First-principles data

| crystal | system | theory | remark | result |
|---|---|---|---|---|
| otherwise H-terminated InN(0001) | reaction NH3(g) + CH3* → NH2* + CH4(g) (exchange with a surface group; the molecule's H atom bonds to the surface group's C atom, and the rest of the molecule stays on the surface) at a surface In atom, 75% H coverage of the top-layer atoms, H bonded to a neighbouring In, lateral cell area 1.30 nm² | transition-state theory on ωB97M-V//r²SCAN+rVV10 | not checked against measurements | log10(rate/s⁻¹) per free site from the gas at 1 Torr, 550 °C 2.5; log10(rate/s⁻¹) per free site from the gas at 1 Torr, 700 °C 2.5; log10 k (s⁻¹) for barrier crossing from the adsorbed state, 400 °C 1.5; log10 k (s⁻¹) for barrier crossing from the adsorbed state, 550 °C 3.5; log10 k (s⁻¹) for barrier crossing from the adsorbed state, 700 °C 4.9 |
| Si(110):H | reaction Ge2H6(g) + H* → GeH3* + GeH4(g) (exchange with a surface group; the molecule's Ge atom gives one of its own H atoms to the leaving group, and takes the surface's) at a surface Si atom, lateral cell area of 1.25 nm² | transition-state theory on rev-vdW-DF2//r²SCAN+rVV10 | not checked against measurements; a lower path may exist | log10(rate/s⁻¹) per free site from the gas at 1 Torr, 400 °C -5.3; log10(rate/s⁻¹) per free site from the gas at 1 Torr, 600 °C -3.2; log10(rate/s⁻¹) per free site from the gas at 1 Torr, 800 °C -1.9; log10(rate/s⁻¹) per free site from the gas at 1 Torr, 1000 °C -1.0; log10 k (s⁻¹) for barrier crossing from the adsorbed state, 400 °C 3.5 |
| α-cristobalite SiO$_2$(101) with 4.9 single Si-OH groups per nm² | reaction O-Si(SiCl3)Cl2* + H2O → O-Si(SiCl3)Cl(OH)* + HCl (co-reactant's ligand exchange; following O-H* + Si2Cl6 → O-Si(SiCl3)Cl2* + HCl; the grafted Si is bonded to one O of the surface; SiCl3 = trichlorosilyl), lateral cell area of 1.63 nm² | transition-state theory on ωB97M-V//r²SCAN+rVV10 with a CCSD(T) cluster correction | r2SCAN+rVV10 missed its lab check on barriers | log10(rate/s⁻¹) per free site from the gas at 1 Torr, 100 °C 1.3; log10(rate/s⁻¹) per free site from the gas at 1 Torr, 200 °C 1.5; log10(rate/s⁻¹) per free site from the gas at 1 Torr, 300 °C 1.6; log10(rate/s⁻¹) per free site from the gas at 1 Torr, 400 °C 1.7; log10 k (s⁻¹) for barrier crossing from the adsorbed state, 100 °C 4.6; log10 k (s⁻¹) for barrier crossing from the adsorbed state, 200 °C 6.2 |
| clean NiSi(010) (Pnma setting, b the shortest axis) | etch step CH3Cl(g) → CH3 (on 1 Si) + Cl (on 1 Si) (CH3Cl breaking its C-Cl bond), A = 1.13 nm² per surface cell | transition-state theory on rev-vdW-DF2//r²SCAN+rVV10 | not checked against measurements; a structure isn't fully relaxed; the surface is metastable, as it has a lower form | log10(rate/s⁻¹) per free site, from the gas at 1 Torr and 25 °C -2.3; log10(rate/s⁻¹) per free site, from the gas at 1 Torr and 250 °C -0.4; log10(rate/s⁻¹) per free site, from the gas at 1 Torr and 600 °C 0.9; log10 k (k in s⁻¹) at 25 °C, starting from the adsorbed state 1.4; log10 k (k in s⁻¹) at 250 °C, starting from the adsorbed state 6.1; log10 k (k in s⁻¹) at 600 °C, starting from the adsorbed state 8.7 |
| Pd (111) surface, no adsorbates | etch step CF4(g) → CF3 (on 1 Pd) + F (on 3 Pd) (CF4 breaking its C-F bond), A = 1.05 nm² per surface cell | transition-state theory on r²SCAN+rVV10 | not checked against measurements; r2SCAN+rVV10's magnetism here may be an artefact | log10(rate/s⁻¹) per free site, from the gas at 1 Torr and 25 °C -28.8; log10(rate/s⁻¹) per free site, from the gas at 1 Torr and 250 °C -14.4; log10(rate/s⁻¹) per free site, from the gas at 1 Torr and 600 °C -6.6; log10 k (k in s⁻¹) at 25 °C, starting from the adsorbed state -23.1; log10 k (k in s⁻¹) at 250 °C, starting from the adsorbed state -7.2; log10 k (k in s⁻¹) at 600 °C, starting from the adsorbed state 1.3 |
| biaxially strained (−3.0%) clean Ge(001)-(2×1) | reaction Ge2H6(g) → GeH3* + GeH3* (dissociative adsorption; the two halves go to facing atoms of two dimer rows) at whichever two nearby dimer atoms give the lowest path (bare Ge and bare Ge), lateral cell area of 2.41 nm² | transition-state theory on RPBE//r²SCAN+rVV10 | r2SCAN+rVV10 missed its lab check on barriers | log10(rate/s⁻¹) per free site from the gas at 1 Torr, 300 °C -8.4; log10(rate/s⁻¹) per free site from the gas at 1 Torr, 400 °C -6.9; log10(rate/s⁻¹) per free site from the gas at 1 Torr, 500 °C -5.8 |
| hydroxylated hexagonal La$_2$O$_3$(0001) at a coverage of 10.0 OH per nm² | reaction O-Hf(NEtMe)3* + H2O → O-Hf(NEtMe)2(OH)* + HNEtMe (co-reactant's ligand exchange; following O-H* + Hf(NEtMe)4 → O-Hf(NEtMe)3* + HNEtMe; the grafted Hf is bonded to one O and one OH of the surface), lateral cell area of 1.20 nm² | transition-state theory on HSE06-D3(BJ)//r²SCAN+rVV10 | r2SCAN+rVV10 missed its lab check on barriers; the barrier may be largely the molecule's release from another site | log10(rate/s⁻¹) per free site from the gas at 1 Torr, 400 °C 4.9; log10 k (s⁻¹) for barrier crossing from the adsorbed state, 100 °C 7.9; log10 k (s⁻¹) for barrier crossing from the adsorbed state, 200 °C 9.0; log10 k (s⁻¹) for barrier crossing from the adsorbed state, 300 °C 9.6; log10 k (s⁻¹) for barrier crossing from the adsorbed state, 400 °C 10.1 |
| Si$_{0.5}$Ge$_{0.5}$(100)-(2×1) with one F per dimer atom | etch step (*Ge)2(*GeF)SiF + HF(g) → (*Ge)2SiF2 + *GeHF (HF breaking the Si-Ge dimer bond), reactant-state bonds at one Si centre: r(Si–F) = 1.59 Å, r(Si–Ge) = 2.38/2.39/2.46 Å, cell area = 1.22 nm² | transition-state theory on r²SCAN+rVV10 | this method missed its lab check on barriers; one random arrangement of the alloy | log10(rate/s⁻¹) per free site, from the gas at 1 Torr and 25 °C -11.4; log10(rate/s⁻¹) per free site, from the gas at 1 Torr and 250 °C -5.2; log10(rate/s⁻¹) per free site, from the gas at 1 Torr and 600 °C -1.8; log10 k (k in s⁻¹) at 25 °C, starting from the adsorbed state -8.5; log10 k (k in s⁻¹) at 250 °C, starting from the adsorbed state 0.7; log10 k (k in s⁻¹) at 600 °C, starting from the adsorbed state 5.7 |